r2SCAN meta-GGA predicts that CaCo2H6 in Pmma has a net spin moment of 0.0 Bohr magnetons per atom.